When a sheet of HgGeBr3Cl3 is calculated with LDA (remark: doubtful: it includes the strain energy of another functional's geometry), the energy of mixing from HgGeCl6 and HgGeBr6 as such sheets is -1.291 meV/atom.